DFT results

## N_O in a-InGaZnO4, charge +1, as N bonded to an O, with O bonded to Ga at 1.98 Å, In at 2.20 Å, and N bonded to Ga at 1.87 Å, Ga at 1.93 Å, Zn at 1.95 Å
DFT (r2SCAN) results
remark: a learned potential made the glass
r(O–N): 1.587 Å
highest defect-mode frequency in the harmonic, fixed-host approximation: 803 cm⁻¹
net Bader charge of that oxygen atom: -0.89 e
net Bader charge of that nitrogen atom: -0.95 e